HfZrO4 (Pmn21) by r2SCANh (remark: doubtful: it includes the strain energy of another functional's geometry) → mixing energy relative to HfO₂ and ZrO₂ in the Pnma structure 1.371 meV per atom